The band of the Ge-H stretch of GeH bonded to Ge and two Si (one mode per cell) at the reacting site after the step SiH2Cl2(g) → SiHCl2* + H* (at the two atoms of one dimer (bare Ge and bare Ge)) on Si(001)-2×1 surface without adsorbates (in-plane cell area of 2.4 nm²) was studied in r²SCAN+rVV10 (remark: not checked against measurements; this method's intensities are noisy on Si and Ge, and weak ones by twofold or more; the product may have lower forms), where its infrared intensity (per cell, field normal to the surface) equals 16 km/mol. An O_i center in As2 Se3 (space group No. 12) was studied in r²SCAN+rVV10 with HSE06 band edges (remark: a lower state may be missing; such peaks were too low in GaN; this method missed its lab check on levels), where its emission peak if radiative (electron capture at charge -1) equals 0.47 eV. Within harmonic transition-state theory on r²SCAN+rVV10//rev-vdW-DF2, the reaction MoI4* + SiH3* → MoI3* + SiH3I* on Si-terminated hexagonal MoSi2(10-11) (remark: the same calculation in rev-vdW-DF2 missed its lab check on barriers; the surface itself rearranges; close to its periodic image, so may depend on the cell's size; only an estimate, as no saddle converged; further bonds break past the saddle) is found to have a log10 of the forward rate constant in s⁻¹ (200 °C, per site at unit coverages) of -3.5, a log10 of the forward rate constant in s⁻¹ (300 °C, per site at unit coverages) of -0.6, a log10 of the forward rate constant in s⁻¹ (400 °C, per site at unit coverages) of 1.4 and a log10 of the backward rate constant in s⁻¹ (300 °C, per site at unit coverages) of 5.0. Within DFT-r2SCAN, an O atom (bonded to 1 In, 2 Ga and 1 Zn; 3.67 Å from the defect) at interstitial H (charge -1; as H on metal; nearest metals Zn at 1.7 Å, In at 1.8 Å, Ga at 3.0 Å, Zn at 3.0 Å and Ga at 3.5 Å) in amorphous InGaZnO4 (cooled at 270 K/ps) (remark: not checked against measurements; a learned potential made the glass; usually not the lowest form at this charge; without the cell's charged background, about 0.2 eV higher per unit of positive charge; with the core hole its sign may differ) is found to have an initial-state O 1s binding-energy shift (relative to its element's mean in the defect-free film) of -0.46 eV and an initial-state O 1s binding-energy shift (relative to the same atom without the defect) of -0.11 eV. F⁺ fragment ion production via e⁻ + CHFClBr → CHClBr + F⁺ + 2e⁻ in the gas phase was studied in ωB97M-V//ωB97X-D3(BJ), where its thermochemical threshold energy at 0 K equals 22.07 eV. Within scalar-relativistic Hartree-Fock, an isolated Sb⁰–Ba⁰ atom pair (lowest-energy state found, with respect to the isolated atoms) (remark: not checked against measurements) is found to have an interaction energy (1.4 Å apart) of 78.73 eV, an interaction energy (1.5 Å apart) of 56.28 eV, an interaction energy (1.6 Å apart) of 40.14 eV, an interaction energy (1.8 Å apart) of 20.48 eV, an interaction energy (2 Å apart) of 10.59 eV and an interaction energy (2.2 Å apart) of 5.327 eV. Within optB88-vdW//rev-vdW-DF2, the reaction RuCp2* + O* → Ru(cyclo[CCHCHCHCH])(Cp)* + OH* on Ru(0001) precovered with 5.0 O per nm² (1.59 nm² cell) (remark: the same calculation in rev-vdW-DF2 missed its lab check on clean surfaces' barriers; only an estimate, as no saddle converged) is found to have an activation barrier from the separately adsorbed reactants of 0.98 eV. An In atom (bonded to 5 O; to 4 O without the defect; 2.63 Å from the defect) at interstitial H (charge -1; as a hydroxyl; nearest metals In at 2.6 Å, In at 2.7 Å, In at 2.7 Å, Zn at 2.9 Å and Zn at 3.1 Å) in amorphous In-Zn-O with In:Zn = 1:1 was studied in LAK on r²SCAN geometries (remark: such values missed their lab check, which had only other elements; a learned potential made the glass; metals trap two of the electrons, and in HSE06 such forms are almost never as stable as charge +1; includes a lasting rearrangement of the glass), where its quadrupole coupling C_Q of ¹¹⁵In equals -286 MHz. Within DFT-PBEsol, tetragonal P42/nmc HfO2 with Ca substituting 3.12% of the cation sites and charge-compensating vacancies on 1.56% of the O sites (lattice-matched to the polar phase's (111) plane under +1% biaxial strain, own minimum-energy orientation, cation disorder from a single Hf31CaO63 SQS) (remark: the same calculation in r2SCAN+rVV10 missed its lab check; the tetragonal cell is distorted, and is tetragonal only on average) is found to have a mean static permittivity (at fixed strain) of 28.0, a static permittivity normal to the film (at fixed strain, with its fourfold axis at about 55° to the film's normal) of 26.7, a lowest principal static permittivity (at fixed strain) of 21.5, a middle principal static permittivity (at fixed strain) of 29.4 and a highest principal static permittivity (at fixed strain) of 33.2. gas-phase ligand exchange between IrCl(CO)3 and Zn(C2H5)2 to form Ir(C2H5)(CO)3 and Zn(C2H5)Cl was studied in ωB97X-D3(BJ), where its reaction entropy at 298 K and 1 bar equals 4.6 J/(mol K) and its zero-point contribution to the reaction enthalpy equals 2.6 kJ/mol. wurtzite Al0.75Sc0.25N with P on 8.33% of the anion sites (stress-free, one quasi-random Al36Sc12P4N44 cell) was studied in DFT (LDA) (remark: the same calculation in r2SCAN+rVV10 missed its lab check), where its electromechanical coupling kt² equals 16.4 %. an isolated Co⁰–Br⁰ atom pair (energies in the center-of-mass system, collision at zero impact parameter, lowest state found) was studied in scalar-relativistic r²SCAN (remark: not checked against measurements), where its distance of closest approach (at 300 eV) equals 0.793 Å, its distance of closest approach (at 1000 eV) equals 0.570 Å and its distance of closest approach (at 3000 eV) equals 0.3961 Å.